First-principles data

Formula, System, Method, Remark, Shortest O–Mo interatomic distance [Å], Bader-analysis charge state of the oxygen solute (negative = electrons gained) [e], Voronoi volume of the oxygen solute atom [Å^3]
interstitial O at the asymmetric 48.9° Σ51 (1 -4 0)/(-10 -2 7) grain boundary in bcc Mo, "position 3 in the MLIP stability order of 121 sites (most stable = 1), coverage of 0.81 solute atoms per nm²", r2SCAN, the solute changed the boundary's structure, 2.00, -1.22, 12.3